With LDA, we obtain for Ruddlesden-Popper Sr3Ti2O7 ((001) film clamped to the lattice of SrMoO3, space group Cmc21, the ideal Ruddlesden-Popper cell's axes a ≤ b) (remark: not checked against measurements; functionals give different space groups; the cell is polar, so this may be a frozen ferroelectric's response) an ionic polarization from formal charges of 9.9 μC/cm². With r²SCAN+rVV10, we obtain for TiO2 in the rutile structure with Ti partially replaced by B and Ta (1 and 1, respectively, in 8 formula units) (lowest arrangement found, stress-free, space group P1, the ideal rutile cell's axes a ≤ b) (remark: not checked against measurements; the cell is polar, so this may be a frozen ferroelectric's response; undoped rutile TiO2 comes out much too soft; includes local shifts around the defects) an ionic polarization from formal charges of 26.5 μC/cm². With PBEsol, we obtain for perovskite-structured SrTiO3 ((110) film clamped to the lattice of SrMoO3, space group P1, pseudocubic axes a ≤ b) (remark: not checked against measurements; the cell is polar, so this may be a frozen ferroelectric's response; omits the quantum motion that keeps real SrTiO3 non-polar) an ionic polarization from formal charges of 20.8 μC/cm². With LDA, we obtain for rutile TiO2 with 1 Ti replaced by Zr in a supercell of 8 formula units ((110) film at -2% biaxial strain, space group Imm2, the ideal rutile cell's axes a ≤ b) (remark: not checked against measurements; for one orientation of the dopants; the cell is polar, so this may be a frozen ferroelectric's response; undoped rutile TiO2 comes out much too soft; includes local shifts around the defects) an ionic polarization from formal charges of 1.1 μC/cm². With LDA, we obtain for a (100) superlattice of rutile TiO2 and HfO2 (3 and 1 cation planes in turn, stress-free, space group P2, the ideal rutile cell's axes) (remark: not checked against measurements; the cell is polar, so this may be a frozen ferroelectric's response; undoped rutile TiO2 comes out much too soft) an ionic polarization from formal charges of 13.2 μC/cm². Calculations on perovskite-structured BaTiO3 ((111) film clamped to the lattice of SrRuO3, space group R3m, pseudocubic axes a ≤ b ≤ c) with PBEsol (remark: not checked against measurements; the cell is polar, so this may be a frozen ferroelectric's response) yield an ionic polarization from formal charges of 18.2 μC/cm². With PBEsol, we obtain for perovskite SrTiO3 with 2 Al for Ti and 1 O vacancy in 8 formula units (lowest arrangement found, stress-free, space group Amm2, pseudocubic axes a ≤ b ≤ c) (remark: not checked against measurements; the cell is polar, so this may be a frozen ferroelectric's response; omits the quantum motion that keeps real SrTiO3 non-polar; includes local shifts around the defects) an ionic polarization from formal charges of 1.2 μC/cm². Calculations on TiO2 in the rutile structure with Ti partially replaced by Sc and P (1 and 1, respectively, in 8 formula units) (lowest arrangement found, stress-free, space group Cm, the ideal rutile cell's axes a ≤ b) with PBEsol (remark: not checked against measurements; the cell is polar, so this may be a frozen ferroelectric's response; undoped rutile TiO2 comes out much too soft; includes local shifts around the defects) yield an ionic polarization from formal charges of 19.2 μC/cm². With LDA, we obtain for TiO2:Al (rutile, 2 Al_Ti + 1 V_O in 8 f.u.) (lowest arrangement found, (101) film clamped to the lattice of MoO2, space group P1, the ideal rutile cell's axes) (remark: not checked against measurements; the cell is polar, so this may be a frozen ferroelectric's response; undoped rutile TiO2 comes out much too soft; includes local shifts around the defects) an ionic polarization from formal charges of 19.5 μC/cm². Calculations on perovskite SrTiO3 with 1 substitutional Mg_Ti and 1 V_O in 8 formula units (lowest arrangement found, stress-free, space group P1, pseudocubic axes a ≤ b ≤ c) with PBEsol (remark: not checked against measurements; the cell is polar, so this may be a frozen ferroelectric's response; omits the quantum motion that keeps real SrTiO3 non-polar; includes local shifts around the defects) yield an ionic polarization from formal charges of 4.3 μC/cm². With LDA, we obtain for the 4-formula-unit SrTiO3 perovskite supercell with 1 La substituted for Sr and 1 Al for Ti (lowest arrangement found, (111) film at +2% biaxial strain, space group P1, pseudocubic axes a ≤ b ≤ c) (remark: not checked against measurements; functionals disagree on how polar it is; for one orientation of the dopants; the cell is polar, so this may be a frozen ferroelectric's response; omits the quantum motion that keeps real SrTiO3 non-polar; includes local shifts around the defects) an ionic polarization from formal charges of 3.3 μC/cm². With LDA, we obtain for rutile TiO2 with 1 Ti replaced by Sn in a supercell of 8 formula units ((110) film clamped to the lattice of IrO2, space group P1, the ideal rutile cell's axes a ≤ b) (remark: not checked against measurements; the cell is polar, so this may be a frozen ferroelectric's response; undoped rutile TiO2 comes out much too soft; includes local shifts around the defects) an ionic polarization from formal charges of 14.3 μC/cm². With r²SCAN+rVV10, we obtain for perovskite SrTiO3 with 3 Sr replaced by Ba in a supercell of 4 formula units (lowest arrangement found, (111) film at +2% biaxial strain, space group Pm, pseudocubic axes a ≤ b ≤ c) (remark: not checked against measurements; for one orientation of the dopants; the cell is polar, so this may be a frozen ferroelectric's response; omits the quantum motion that keeps real SrTiO3 non-polar; includes local shifts around the defects) an ionic polarization from formal charges of 28.1 μC/cm². With PBEsol, we obtain for Ruddlesden-Popper Sr3Ti2O7 with 1 Hf for Ti in 2 formula units (stress-free, space group C2, the ideal Ruddlesden-Popper cell's axes a ≤ b) (remark: not checked against measurements; the cell is polar, so this may be a frozen ferroelectric's response; its symmetry isn't settled; includes local shifts around the defects) an ionic polarization from formal charges of 1.5 μC/cm². Calculations on Ruddlesden-Popper Sr2TiO4 with 1 La_Sr + 1 Sc_Ti in a supercell of 4 formula units (lowest arrangement found, stress-free, space group P1, the ideal Ruddlesden-Popper cell's axes a ≤ b) with PBEsol (remark: not checked against measurements; the cell is polar, so this may be a frozen ferroelectric's response; includes local shifts around the defects) yield an ionic polarization from formal charges of 4.3 μC/cm². With r²SCAN+rVV10, we obtain for perovskite SrTiO3 ((110) film at +1% biaxial strain, space group Cc, pseudocubic axes a ≤ b) (remark: not checked against measurements; the cell is polar, so this may be a frozen ferroelectric's response; its symmetry isn't settled; omits the quantum motion that keeps real SrTiO3 non-polar) an ionic polarization from formal charges of 14.6 μC/cm². Calculations on the 8-formula-unit CaTiO3 perovskite supercell with 1 Y substituted for Ca and 1 Al for Ti (one quasi-random cell, stress-free, space group P1, pseudocubic axes a ≤ b ≤ c) with PBEsol (remark: not checked against measurements; the cell is polar, so this may be a frozen ferroelectric's response; includes local shifts around the defects) yield an ionic polarization from formal charges of 6.4 μC/cm². Calculations on TiO2:Pb (rutile, 1 Pb_Ti + 1 V_O in 8 f.u.) (lowest arrangement found, stress-free, space group Cm, the ideal rutile cell's axes a ≤ b) with r²SCAN+rVV10 (remark: not checked against measurements; the rutile cell is partly reconstructed; the cell is polar, so this may be a frozen ferroelectric's response; undoped rutile TiO2 comes out much too soft; includes local shifts around the defects) yield an ionic polarization from formal charges of 24.9 μC/cm². With r²SCAN+rVV10, we obtain for perovskite SrTiO3 with 1 Ti replaced by Zr in a supercell of 4 formula units ((001) film at +3% biaxial strain, space group P1, pseudocubic axes a ≤ b) (remark: not checked against measurements; for one orientation of the dopants; the cell is polar, so this may be a frozen ferroelectric's response; its symmetry isn't settled; omits the quantum motion that keeps real SrTiO3 non-polar; includes local shifts around the defects) an ionic polarization from formal charges of 26.2 μC/cm². With LDA, we obtain for a perovskite superlattice with SrTiO3 and CaTiO3 layered parallel to the (111) plane (3 and 1 cation planes in turn, stress-free, space group P1, pseudocubic axes a ≤ b ≤ c) (remark: not checked against measurements; functionals disagree on how polar it is; the cell is polar, so this may be a frozen ferroelectric's response; its symmetry isn't settled; omits the quantum motion that keeps real SrTiO3 non-polar) an ionic polarization from formal charges of 9.4 μC/cm². With r²SCAN+rVV10, we obtain for a perovskite SrTiO3 supercell of 4 formula units with 1 Ti replaced by Sc and another 1 by Nb (lowest arrangement found, stress-free, space group P1, pseudocubic axes a ≤ b ≤ c) (remark: not checked against measurements; functionals disagree on how polar it is; the cell is polar, so this may be a frozen ferroelectric's response; omits the quantum motion that keeps real SrTiO3 non-polar; includes local shifts around the defects) an ionic polarization from formal charges of 7.6 μC/cm². With PBEsol, we obtain for the 8-formula-unit CaTiO3 perovskite supercell with 1 Ga substituted for Ti and 1 F for O (lowest arrangement found, stress-free, space group P1, pseudocubic axes a ≤ b ≤ c) (remark: not checked against measurements; functionals disagree on how polar it is; the cell is polar, so this may be a frozen ferroelectric's response; includes local shifts around the defects) an ionic polarization from formal charges of 8.0 μC/cm². With r²SCAN+rVV10, we obtain for rutile TiO2 with 1 In for Ti and 1 Ta for Ti in 8 formula units (lowest arrangement found, stress-free, space group P1, the ideal rutile cell's axes a ≤ b) (remark: not checked against measurements; functionals give different space groups; the cell is polar, so this may be a frozen ferroelectric's response; undoped rutile TiO2 comes out much too soft; includes local shifts around the defects) an ionic polarization from formal charges of 4.1 μC/cm². With r²SCAN+rVV10, we obtain for rutile TiO2 with 2 Al for Ti and 1 O vacancy in 16 formula units (lowest arrangement found, (001) film at +2% biaxial strain, space group Cm, the ideal rutile cell's axes a ≤ b) (remark: not checked against measurements; the rutile cell can't hold a distortion that may lower it; the cell is polar, so this may be a frozen ferroelectric's response; undoped rutile TiO2 comes out much too soft; includes local shifts around the defects) an ionic polarization from formal charges of 5.5 μC/cm².